formula; space group; theory; volume per atom [Å3/atom]
HfTiSbSe6; C2/m; r²SCAN+rVV10; 25.4
Ca₅GeP₂; C2/c; r²SCAN; 26.6